First-principles data

Task: estimate the RPA@r2SCAN result for ZnCdO2 [P-4m2].
Answer: energy of mixing from ZnO and CdO in the F-43m structure 28.17 meV/atom